Simulation summary

| crystal | space group | case | functional | remark | result |
|---|---|---|---|---|---|
| a 4-atom Nb cluster on bare Ge(100), with buckled dimers (p(2×2)) | - | unreacted with the surface | HSE06+D3(BJ)//r2SCAN+rVV10 | the same calculation in r2SCAN+rVV10 missed its lab check; an atom lies within the surface; may include a change of the surface itself; the flat form isn't level | energy of the heaped or upright form less the flat-lying form 1.38 eV |
| unsupported monolayer h-BN | - | one impact of a neutral 5 eV O atom, incident along the normal, aimed at a point 0.1 Å from the highest B atom, on a line that passes 0.10 Å from B at the top and 1.38 Å from N at the top, slab at 0 K, at the moment of the greatest force on the projectile | r2SCAN molecular dynamics | the total energy wasn't well conserved; one trajectory, not a mean | kinetic energy of the projectile 1.20 eV |
| the aqueous equilibrium [Ru(OH)4(H2O)2] + C5H8O2 ⇌ [Ru(C5H7O2)(OH)3(H2O)] + 2 H2O | - | ligand, in any protonation state: acetylacetonate | ωB97M-V/SMD//B3LYP-D4 with no outer waters | not checked against measurements, and ωB97M-V/SMD's mean absolute error on binding constants is 9.3 log units | log10 of the equilibrium constant at 25 °C 8.0; standard Gibbs energy of reaction at 25 °C -45.7 kJ/mol |
| Cu substituting for Ni at the Si-terminated NiSi2(111)/N-terminated TiN(111) coincidence interface | - | one solute atom per 0.88 nm², matched at 7:12 surface cells, rotated by 10.9°, TiN strained by -2.8% and -2.8% | PBEsol | not checked against measurements; an idealized interface, with no sites tried inside the TiN | segregation energy from a substitutional site in bulk NiSi2 (negative if bound) (most stable site) -0.86 eV |
| reaction Ti(CH3)2Cp2* → Ti(CH3)Cp2* + CH3* on N/Ti-terminated TiN(100) | - | - | optB88-vdW//rev-vdW-DF2 | this method puts whole depositions too far uphill | reaction energy (each species adsorbed separately) -0.47 eV |
| Co | P6_3/mmc, no. 194 | in tension along [2-1-10], other stresses relaxed | RPBE | not checked against measurements; the functionals may not fail in the same way | engineering tensile strain at the peak stress 7.0 % |
| isolated Ni adatom on Al(111) at an A step (square microfacet) | - | - | RPBE | the same calculation in r2SCAN+rVV10 missed its lab check on barriers; the adatom is metastable, as it's lower once it enters or rearranges the surface; it may sink or react before it hops | hopping barrier on the upper terrace 0.090 eV; hopping barrier along the step's foot 0.716 eV; barrier for descending the step by a hop, from its upper edge 0.108 eV; Ehrlich-Schwoebel barrier by a hop (descent saddle less terrace saddle) 0.018 eV; barrier for descending the step by exchange, from its upper edge 0.108 eV; Ehrlich-Schwoebel barrier by exchange (descent saddle less terrace saddle) 0.018 eV |
| dissociation of adsorbed SiHI3 into SiHI2* and I* on Si-terminated Mo5Si3(110) | - | - | harmonic transition-state theory on r2SCAN+rVV10//rev-vdW-DF2 | the same calculation in rev-vdW-DF2 missed its lab check on barriers; it probably has a faster way to split; DFT didn't follow the whole path | log10 of the forward rate constant in s⁻¹ (200 °C) 10.0; log10 of the forward rate constant in s⁻¹ (300 °C) 10.4; log10 of the forward rate constant in s⁻¹ (400 °C) 10.7; log10 of the backward rate constant in s⁻¹ (300 °C, per site at unit coverages) -10.5; log10 of the reaction probability per collision from the gas (300 °C) -0.1 |
| a single As adatom on bare GaAs(110) | - | - | r2SCAN+rVV10 | not checked against measurements | adsorption energy from the free atom (negative if bound) -1.979 eV |
| baddeleyite-type HfO2 | - | magnesium-yttrium pair (Mg(Hf)–Y(Hf)), charge -1 | r2SCAN | such values missed their lab check, which had only other elements | initial-state Hf 4f binding-energy shift from the perfect crystal (one atom 4.4 Å from the defect's centre) -0.27 eV; initial-state Hf 4f binding-energy shift from the perfect crystal (one atom 4.7 Å from the defect's centre) -0.22 eV |
| a bilayer of α-In2Se3-type In2Te3 (fourfold side down) on α-In2Se3-type In2Te3 (fourfold side up) sliding from AcBbA BcCaB to AcBbA CaAbC stacking | - | sites lettered from the bottom, anions in capitals | LDA | not checked against measurements; a layer's own planes slip at some shifts, so it may keep its form only by symmetry; the LDA lacks long-range dispersion | interlayer binding energy 11.12 meV/Å² |
| P on the W site at the coincidence interface between tetragonal WSi2(110) and Ta-terminated TaN(0001) in the WC structure | - | one solute atom per 0.71 nm², matched at 4:9 surface cells, rotated by 0.2°, TaN strained by 3.1% and 2.3% | RPBE | not checked against measurements; an idealized interface, with no sites tried inside the TaN | segregation energy from a substitutional site in bulk WSi2 (negative if bound) (most stable site) -3.21 eV |
| Al2O3-covered Al0.25Ga0.75N(0001) | - | O atom (bonded to 3 Al at 1.74 to 1.79 Å; 2.9 Å from the defect's centre; 1.2 Å into the amorphous Al2O3 from the interface at the N face (000-1) of Al0.25Ga0.75N) at an N dangling bond (backed by three Al) with S in place of the N (charge 0; 0.7 Å into the Al0.25Ga0.75N from the interface at the N face (000-1) of Al0.25Ga0.75N) in a stack | HSE06 | one small model of the interface; the glass has partly ordered | intrinsic-atomic-orbital (IAO) charge of O (ground state) -0.91 e |
| amorphous Ga-Zn oxide (Ga:Zn = 1:2) | - | O atom (of a hydroxyl; neighbours Ga at 1.96 Å (which has 6 O), Zn at 2.07 Å (4 O); H at 0.970 Å; 0.97 Å from the defect) at interstitial H (charge -1; as a hydroxyl; nearest metals Ga at 2.4 Å, Ga at 2.6 Å, Zn at 2.6 Å, Zn at 2.8 Å and Zn at 3.0 Å) | r2SCAN ΔSCF | a learned potential made the glass; metals trap two of the electrons, and in HSE06 such forms are almost never as stable as charge +1; without the cell's charged background, about 0.2 eV higher per unit of positive charge | core-level O 1s binding-energy shift (relative to its element's mean in the defect-free film) 1.15 eV |
| AlN | - | hafnium-zirconium pair (Hf(Al)–Zr(Al)), charge +1, spin 1/2, about C1 symmetry, nucleus: Zr with 4 N at 2.04 to 2.10 Å, part of the defect and with the most spin | PBEsol on HSE06 geometries | not checked against measurements | quadrupole coupling eQVzz/h of ⁹¹Zr 33.8 MHz |
| sinoite (Si2N2O) | - | carbon-nitrogen pair (C(N)–N(O)), in its lowest form at each charge | HSE06 | not checked against measurements | transition level above valence band (+1/0) 0.83 eV; pressure coefficient of the transition level's height above the valence band (+1/0) 18 meV/GPa; pressure coefficient of the transition level's depth below the conduction band (+1/0) 40 meV/GPa |
| Al-doped MgZnO2 (Pmc2₁), 6.25% Al_Mg, 1.3×10²¹ cm⁻³ | - | ordered alloy, periodic array of neutral dopants, at the undoped r2SCAN lattice, no spin-orbit coupling | LAK on r2SCAN geometries | the same calculation in HSE06 missed its lab check | calculated change in the band gap on doping (between the host-like band edges) -0.041 eV |
| F-terminated m-HfO2(-111) (18.3 F nm⁻²) | - | reaction Hf(hfac)2* + 2 F* → Hf vacancy + HfF2(hfac)2(g) at a top Hf atom (originally bonded to 6 F; already out on the surface, 6.3 Å from its lattice site), in a rebuilt form of the surface, 1.31 nm² cell | rev-vdW-DF2//r2SCAN+rVV10 | not checked against measurements; crowded by its periodic images; the surface has many rebuilt forms, and lower ones may exist; the surface is metastable, as it has a lower form | desorption energy of the etch product 2.61 eV |
| 4H-SiC | - | boron-sulfur pair (B(Si)–S(C)), 4H polytype, charge 0, C3v symmetry | HSE06 at r2SCAN's lattice | - | mean distance from B to 3 C neighbours (for the defect's B) 1.691 Å |
| α-cristobalite SiO2(101) with 4.9 single silanols per nm² | - | etch step (*CH2)2(*O)SiF + HF(g) + H2O(g) → (*CH2)2SiF2 + *OH + H2O(g) (HF breaking the Si-O back bond, with H2O as the proton's relay; CH2 in place of two of the site's O neighbours), 1.63 nm² cell | HSE06-D3(BJ)//r2SCAN+rVV10 | r2SCAN+rVV10 missed its lab check on barriers; a higher saddle may lie on the way; a lower path may exist; the saddle covers only a later part of the step | activation barrier (from the adsorbed state) 2.48 eV; transition-state energy (relative to the separated reactants) 1.16 eV |
| HfCp2Cl2 adsorbed on Hf/N-terminated HfN(100) | - | - | rev-vdW-DF2 | - | zero-point energy change on adsorption -0.04 eV; net Bader charge on the adsorbate -0.77 e; work function change on adsorption (one adsorbate per 1.54 nm²) -0.09 eV; highest harmonic wavenumber of the adsorbate 3171 cm-1 |
| the aqueous cleavage of the Sn-O bond of SnF3-OSn(OH)3 (a cluster model of SnO2) by H3PO4 | - | 3 further explicit waters, etchant at 1 mol/L, a path on which the metal first binds the new group | r2SCAN-D4/SMD//B3LYP-D4 | this method missed its lab check; includes the metal's uptake of water; the metal may hold too few waters; forms with a further bridge, which can be much lower, were left out | Gibbs energy of the reactant complex relative to the separated reactants (25 °C) -159.4 kJ/mol; Gibbs energy of the intermediate relative to the separated reactants (with the bond whole and a new group other than water on the metal, 25 °C) -196.1 kJ/mol; Gibbs energy of the product complex relative to the separated reactants (25 °C) -165.9 kJ/mol |
| lone Sn adatom on bare wurtzite ZnO(10-10) | - | - | r2SCAN+rVV10 | this method missed its lab check on metal adatoms; the adatom is metastable, as it's lower once it enters or rearranges the surface | adsorption energy from the free atom (negative if bound) -2.613 eV |
| rock salt ZrN | - | niobium–vacancy pair moving on the zirconium sublattice, path: the lowest for long-range travel | RPBE | a rival form or path lies close; not checked against measurements | migration volume (positive if pressure raises the barrier) 8.7 Å³; slope of the migration barrier with tensile biaxial strain in the (001) plane (minimum over orientations) -323 meV/%; slope of the migration barrier with tensile biaxial strain in the (001) plane (maximum over orientations) -140 meV/%; slope of the migration barrier with tensile strain under uniaxial stress along [100] (minimum over orientations) -133 meV/%; slope of the migration barrier with tensile strain under uniaxial stress along [100] (maximum over orientations) 18 meV/% |